Calculated properties

rhombohedral S₃Se₃SnZr₂ (space group R3) by r2SCAN+D3(BJ) -> electron effective mass 0.56 m_0
tetragonal Al₄BiPSb₂ (space group I-42m) by DFT-r2SCAN -> electron effective mass 0.28 m_0
Kr (space group Im-3m) by LDA+SOC -> electron effective mass 0.53 m_0 [lab value: Kr (solid, Fm-3m): electron mass 0.5 m_e (from Wannier series of methyl iodide impurity, impurity absorption spectra)]
monoclinic CsNa₂OSe₃Ta (space group Cm) by DFT-r2SCAN -> electron effective mass 1.53 m_0
LiAgC2 (space group P-6m2), -3% biaxial strain in the (0001) plane by DFT-r2SCAN -> electron effective mass 0.30 m_0
monoclinic CuMnNaSe₂ (space group Cm), -1.6% biaxial strain in the (001) plane by DFT-r2SCAN -> electron effective mass 0.22 m_0
dimorphite (As₄S₃), at 0.5 GPa by rev-vdW-DF2 -> electron effective mass 0.77 m_0
trigonal Se₂Si (space group P-3m1), +2.25% biaxial strain in the (0001) plane, other dimensions held by M06-SX -> electron effective mass 0.32 m_0
rhombohedral FeLa₂LiO₆ (space group R-3) by HSEsol (remark: not the ground state) -> electron effective mass 1.53 m_0
monoclinic ordered K₁.₇₅Li₁.₂₅SbO₄ (space group P2) by DFT-HSE06 -> electron effective mass 0.46 m_0
B7P4Sb3 (space group R3m) by optB88-vdW -> electron effective mass 0.37 m_0
monoclinic Mg₂Pb₅S₅Se₂ (space group Cm) by HLE16 -> electron effective mass 0.37 m_0
monoclinic C₇H₃F₂As (space group P2₁/m) by r2SCAN+rVV10 -> electron effective mass 3.02 m_0
tetragonal As₂KMg₄P (space group P4/mmm), at 3 GPa by TASK -> electron effective mass 0.34 m_0
rhombohedral As₂PbS₄ (space group R-3m) by rev-vdW-DF2 -> electron effective mass 0.21 m_0
monoclinic C₈H₈Br₄ (space group P2₁/c), at 1 GPa by r2SCAN+SOC (remark: doubtful) -> electron effective mass 2.23 m_0
C8H12N4 (space group P-1), -1.2% uniaxial strain along [001] by HSE06+D3 -> electron effective mass 2.87 m_0
BaVAsO6 (space group P-31m) by MS0 -> electron effective mass 1.66 m_0
tetragonal O₉Pb₂SnZr₃ (space group P4/mmm) by DFT-r2SCAN (remark: doubtful) -> electron effective mass 0.28 m_0
trigonal In₂LuO₆Y (space group P-3m1) by DFT-PBEsol -> electron effective mass 0.30 m_0
rhombohedral CaGeIn₂O₆ (space group R-3) by DFT-HSE06 -> electron effective mass 0.34 m_0
tetragonal ordered Sr₀.₅Ca₀.₅F₂ (space group P4/mmm), -3% biaxial strain in the (001) plane by DFT-HSE06 -> electron effective mass 0.59 m_0
orthorhombic ClSY (space group Pmmn) by rev-vdW-DF2 -> electron effective mass 0.73 m_0
triclinic HfPdS₆Zr (space group P1), -2% biaxial strain in the (010) plane by rev-vdW-DF2 -> electron effective mass 0.48 m_0
orthorhombic F₂Hg (space group Pnma) by DFT (LDA) -> electron effective mass 0.22 m_0
trigonal Cs₂ScTe₄Y (space group P-3m1) by rSCAN -> electron effective mass 0.64 m_0
Cu2HgTiS4 (space group I-42m), +2.25% uniaxial strain along [100] by DFT-r2SCAN -> electron effective mass 0.67 m_0
SrCaS2O8 (space group R-3), -0.8% uniaxial strain along [0001] by DFT-HSE06 -> electron effective mass 0.48 m_0
C2H6Cl5SeTa (space group Cmc21), +1% biaxial strain in the (001) plane by rVV10 (remark: doubtful) -> electron effective mass 4.46 m_0
monoclinic CuF₄Ge (space group C2/c) by DFT-HSE06 (remark: doubtful) -> electron effective mass 2.94 m_0
orthorhombic ordered PbZnS₁.₅Te₀.₅ (space group Amm2) by SG4 (remark: doubtful: the gap is so narrow that the bands may be inverted) -> electron effective mass 0.38 m_0
monoclinic ordered Zr₀.₂₅Ti₀.₇₅O₂ (space group Pm), -1.2% uniaxial strain along [010] by WC -> electron effective mass 3.93 m_0